DFT results

Compound, Case, Method, Principal ⁹Be hyperfine value (smallest in size) [MHz], Principal ⁹Be hyperfine value (middle in size) [MHz], Principal ⁹Be hyperfine value (largest in size) [MHz]
hexagonal GaN, "Be–vacancy defect pair (Be(Ga)–v(Ga)), charge -2, spin 1, about C1 symmetry, nucleus: Be with 4 N at 1.76 to 1.82 Å, part of the defect, 1.76 Å from the atom with the most spin", HSE06, 1.08, 2.64, 3.05